Within r2SCAN+D3(BJ)-ATM, Sc₂InN (Cmcm, no. 63) is found to have an average volume per atom of 16.7 Å³ per atom.
Within OFR2, Pd₅Pt₃Te₁₂ (Pm, no. 6) (remark: doubtful: it includes the strain energy of another functional's geometry) is found to have a ΔHf of -0.36 eV/atom.
An Ir atom occupying a Pt lattice site in Pt₂CuAl₂ (P4/mbm, no. 127) (1-in-12 replacement) was studied in DFT-r2SCAN, where its electronic density of states near the Fermi level (within about 0.4 eV) equals 0.227 states/eV per atom.
Within DFT-PBEsol, Ni₆CoPt (P6̄m2, no. 187) is found to have a calculated Eg of 0.00 eV.
An Al atom occupying a Sb lattice site in Sb₂Se₂Te (R3̄m, no. 166) (1-in-26 replacement) was studied in HSE06+D3(BJ), where its substitution energy E_sub equals -1.13 eV.
Neutral antisite Fe on the Pt sublattice in Fe₄RhPt (F4̄3m, no. 216) (24-atom cell, chemical potentials of the pure elements) was studied in DFT-HSE06 (remark: doubtful: it includes the strain energy of another functional's geometry), where its E_f equals 0.56 eV.
A (112̄0)-oriented surface of KLi₂As (R3̄m, no. 166) (thickness t = 11.0 Å) was studied in HISS, where its calculated Eg equals 1.18 eV.
Measurements on undoped ZnSe (zincblende, F-43m) find a band gap of 2.67 eV. Within DFT-HSE06, Mn substituting for Zn in zinc-blende ZnSe (F-43m) (1 in 16) is found to have a calculated largest energy gap near the Fermi level of 2.241 eV, a calculated HOMO-LUMO gap of 2.241 eV, a net spin magnetic moment per cell of 5 Bohr magnetons and a largest on-site spin moment of 4.529 Bohr magnetons.
Within DFT-HSE06, a neutral Ag interstitial in Ca4MgAg (P4/mmm) (24-atom cell, from the pure elements) (remark: doubtful: it includes the strain energy of another functional's geometry) is found to have an E_f of 0.30 eV.
An ultrathin sheet of PtTeCl₂ (P1̄, no. 2) (2 monolayers) was studied in vdW-DF-cx, where its ionization energy equals 6.87 eV.
Within HSE03+SOC, a (100)-oriented surface of Pd₂AuGa₂ (P4/mbm, no. 127) (thickness t = 10.7 Å) is found to have a calculated Eg of 0.00 eV.
LiAlS2 (I-42d) was studied in DFT-PBEsol, where its me* equals 0.43 m_e.
A Pb atom occupying an In lattice site (site 2 of 2) in ScIn₂N₃ (Cc, no. 9) (1-in-12 replacement) was studied in DFT-r2SCAN, where its substitution energy E_sub equals 2.23 eV.
Within SevenNet-0 (machine-learned potential), a (101)-oriented surface of MgLa₂Cu₂ (P4/mbm, no. 127) (thickness t = 7.0 Å) is found to have a surface formation energy of 0.76 J/m².
Within HSE03, a (010)-oriented surface of CsVCl₆ (C2/m, no. 12) (thickness t = 6.9 Å) (remark: doubtful: it includes the strain energy of another functional's geometry) is found to have a surface formation energy of 0.02 J/m².
GaAlBP₃ (Imm2, no. 44) was studied in DFT-PBEsol (remark: doubtful: it relaxed to a cell whose proportions differ from the given one's by over 8%), where its average volume per atom equals 17.1 Å³ per atom.